DFT results

- reaction Sc(MeCp)3* → Sc(cyclo[C(CH2)CHCHCHCH])(MeCp)2* + H* on Al/Sc-terminated Al3Sc(111): rev-vdW-DF2 (remark: this method puts whole depositions too far uphill; a bond is so stretched that an adsorbate may be little more than its pieces) energy change of the surface reaction, each species adsorbed on its own -0.34 eV
- hydrogen ion (proton) bound to O at the 180° ferroelectric domain wall on (100) in polar orthorhombic (Pca2₁) Hf0.5Zr0.5O2, with the tetragonal pattern kept and the polar layers in register, cations ordered in planes that alternate along c, charge +1, defect at (0.25, 0.25, 0.25) of the non-polar parent's cell, 4-fold O site, one defect per 51 Å² of wall, wall moving with oxygen staying in its cation tetrahedron: PBEsol on r²SCAN+rVV10 geometries (remark: not checked against measurements; depends on the cell's width) barrier to domain-wall motion in the defect-free reference, same wall area 0.294 eV
- amorphous InGaO_x (In/Ga = 1/1), O atom (bonded to 1 In and 2 Ga at 1.83 to 2.13 Å), defect-free, quenched sample 1: LAK on r²SCAN geometries (remark: such values missed their lab check; a learned potential made the glass) ¹⁷O quadrupole coupling constant (C_Q) 4.09 MHz
- H-terminated Si(100)-(2×1), one H per surface dimer atom, reaction Si-H* + Ru(cymene)(chd) → Si-Ru(chd)(cymene·H)* (Ru(cymene)(chd) = (1,3-cyclohexadiene)(p-cymene)ruthenium), 1.18 nm² cell, gas at 10 Pa: transition-state theory on rev-vdW-DF2//r²SCAN+rVV10 (remark: this method missed its lab check on sticking probabilities; a higher saddle may lie on the way; a lower path may exist; crowded by its periodic images; with estimated vibrations) lg(k/s⁻¹) for the reaction starting from the adsorbed state, 250 °C 3.6
- a-TiO2 slab with 4.1 surface OH per nm², inhibitor layer of bis(dimethylamino)dimethylsilane (bound by SiMe2(NMe2)2 + H* → SiC4H12N* + C2H7N), 1.46 nm² cell, 0.7 molecules per nm²: r²SCAN+rVV10 (remark: one patch of a glass that a learned potential made) mean interatomic distance of the Si-O bonds to the surface 1.66 Å, mean fragment charge (Bader) for the largest adsorbed piece of a molecule 0.96 e, μ_cell(inhibited) − μ_cell(uninhibited), positive for the positive end outward 0.51 e Å
- Pt(CH3)2* → Pt(CH3)* + CH3* step on the Si-terminated PtSi(011) surface, indexed with b < a < c: optB88-vdW//rev-vdW-DF2 (remark: this method puts whole depositions too far uphill; a pose with a barely broken bond is lower) energy change of the surface reaction, each species adsorbed on its own -0.86 eV
- Si dangling bond (backed by one Ge, one O and one Si) near the interface of HfO2/SiO2 on Si0.75Ge0.25(001) strained to Si, 0.6 Å into the Si0.75Ge0.25 from interface 1, the upper (001) face of Si0.75Ge0.25 against SiO2, total charge 0, reaction: Si-H + HF → Si-F + H2: r²SCAN + transition-state theory with a kT/h prefactor (remark: one path at one site in one model; not checked against measurements) log10 of the ZPE-corrected forward rate constant in s⁻¹ at 125 °C 4.5, log10 of the ZPE-corrected forward rate constant in s⁻¹ at 400 °C 8.1, decadic logarithm of the ZPVE-corrected rate constant of the reverse reaction in s⁻¹ at 125 °C -18.0, decadic logarithm of the ZPVE-corrected rate constant of the reverse reaction in s⁻¹ at 400 °C -5.1
- CH3CC adsorbed on the Mo (321) facet: optB88-vdW//rev-vdW-DF2 (remark: the same calculation in rev-vdW-DF2 missed its lab check) E_form using CH4 gas and H2 gas as references 1.65 eV
- Al substituting for one Sc atom in the outermost atomic layer of Sc-terminated ScSi(010), axes c < a < b: rev-vdW-DF2 height of the aluminum atom over the uppermost atoms of the pristine surface -0.22 Å, off-site relaxation distance of aluminum 0.22 Å, Al–Si nearest-neighbour distance 2.71 Å, Al–Sc nearest-neighbour distance 3.01 Å, Bader charge on Al 1.00 e, largest host-lattice atomic displacement u_max 0.05 Å
- ZnO, substitutional magnesium on the zinc site, in the growth that favours it most, with chemical potentials relative to the elements of -2.66 eV for Mg and 0 eV for Zn: r²SCAN with HSE06 band edges (remark: not checked against measurements) formation energy E_f of the defect with charge 0 for a Fermi level at the top of the valence band 0.19 eV, E_form (E_F at midgap) 0.19 eV
- dissociative attachment process e + Si2H3 → H + SiHSiH⁻ in the gas phase, parent molecule: disilenyl radical: B2GP-PLYP-D3(BJ)//ωB97X-D3(BJ) (remark: not checked against measurements) 0 K thermochemical limit for the reaction 1.11 eV
- the reaction Ru(CH2CHCHCH2)(PhEt)* → Ru(PhEt)* + CH2CHCHCH2* on Ru(0001) precovered with 7.5 H per nm², 1.59 nm² cell, PhEt: ethylbenzene: r²SCAN+rVV10//rev-vdW-DF2 (remark: the same calculation in rev-vdW-DF2 missed its lab check on clean surfaces' barriers; the barrier may be far too high, as the path may not begin at the reactant's lowest pose; DFT didn't follow the whole path) activation energy from the adsorbed reactant 1.02 eV, saddle-point energy with respect to the gaseous reactant -2.59 eV, coverage-induced shift of the transition-state energy from its clean-surface value, both relative to the gas phase 0.86 eV